crystal, case, functional, remark, result
free pair of neutral zinc and ruthenium atoms, "lowest electronic state found, classical scattering, repulsive part of the potential, vs. center-of-mass energy", scalar-relativistic LDA, not checked against measurements, σm at 100 eV 4.04 Å²; σm at 300 eV 2.56 Å²; σm at 1000 eV 1.42 Å²; σm at 3000 eV 0.776 Å²
an isolated pair of neutral Ne and Nb atoms, "lowest electronic state found, classical scattering by the repulsive part of the potential, by centre-of-mass energy", scalar-relativistic PBE0, not checked against measurements, σm at 100 eV 3.09 Å²; σm at 300 eV 1.77 Å²; σm at 1000 eV 0.899 Å²; σm at 3000 eV 0.413 Å²
an isolated pair of neutral F and S atoms, "lowest electronic state found, classical scattering by the repulsive part of the potential, by centre-of-mass energy", scalar-relativistic Hartree-Fock, not checked against measurements, σm at 100 eV 2.06 Å²; σm at 300 eV 1.24 Å²; σm at 1000 eV 0.528 Å²; σm at 3000 eV 0.210 Å²
free pair of neutral tin and osmium atoms, "lowest electronic state found, classical scattering, repulsive part of the potential, vs. center-of-mass energy", scalar-relativistic LDA, not checked against measurements, σm at 100 eV 5.48 Å²; σm at 300 eV 3.62 Å²; σm at 1000 eV 2.10 Å²; σm at 3000 eV 1.19 Å²
free pair of neutral manganese and gold atoms, "lowest electronic state found, classical scattering, repulsive part of the potential, vs. center-of-mass energy", scalar-relativistic MP2, not checked against measurements, σm at 100 eV 4.41 Å²
free pair of neutral sulfur and yttrium atoms, "lowest electronic state found, classical scattering, repulsive part of the potential, vs. center-of-mass energy", scalar-relativistic Hartree-Fock, not checked against measurements, σm at 100 eV 4.13 Å²; σm at 300 eV 2.43 Å²; σm at 1000 eV 1.16 Å²; σm at 3000 eV 0.551 Å²
free pair of neutral calcium and platinum atoms, "lowest electronic state found, classical scattering, repulsive part of the potential, vs. center-of-mass energy", scalar-relativistic MP2, not checked against measurements, σm at 100 eV 4.20 Å²
free pair of neutral iron and barium atoms, "lowest electronic state found, classical scattering, repulsive part of the potential, vs. center-of-mass energy", scalar-relativistic r²SCAN, not checked against measurements, σm at 100 eV 4.14 Å²; σm at 300 eV 2.70 Å²; σm at 1000 eV 1.52 Å²; σm at 3000 eV 0.804 Å²
an isolated pair of neutral Ni and Xe atoms, "lowest electronic state found, classical scattering by the repulsive part of the potential, by centre-of-mass energy", scalar-relativistic r²SCAN, not checked against measurements, σm at 100 eV 4.30 Å²; σm at 300 eV 2.78 Å²; σm at 1000 eV 1.56 Å²; σm at 3000 eV 0.824 Å²
free pair of neutral xenon and osmium atoms, "lowest electronic state found, classical scattering, repulsive part of the potential, vs. center-of-mass energy", scalar-relativistic r²SCAN, not checked against measurements, σm at 100 eV 5.82 Å²; σm at 300 eV 3.82 Å²; σm at 1000 eV 2.20 Å²; σm at 3000 eV 1.24 Å²